Calculated properties

Formula, Space group, Case, Method, E_vac − E_CBM [eV]
Zn₃SSeTe(1 0 0) surface, Imm2, 6.0 Å slab, HSE06, 3.37
ScSeCl, -, atomically thin sheet, HSE12, 4.04
MoZnN₂(112̄0) surface, P6₃/mmc, 4.3 Å slab, r2SCAN, 4.08
LaAuO3, P21/m, "(100) surface, 7.6 Å film", PBEsol, 2.58
SbSeCl, C2/m, "sheet, 1 layer", LDA, 5.08
ZnCaP(0 0 1) surface, C2/m, 12.5 Å slab, HSE06, 1.77
VBaAsO₆(112̄0) surface, P312, 5.0 Å slab, SCAN, 4.67
CaO₄Cl₂, -, atomically thin sheet, optB88-vdW, 2.66
CsTiTe2, C2/c, "(001) surface, 8.8 Å film", PBEsol, 3.84
Zn₂BeTe₃(1 0 0) surface, Imm2, 8.4 Å slab, r2SCAN+rVV10, 3.10
Ag₂SrLi₂P₂(101̄1) surface, R3̄m, 11.0 Å slab, PBEsol, 3.15
Ni₂CoVSi₅(0 1 0) surface, Imm2, 3.8 Å slab, TM, 4.48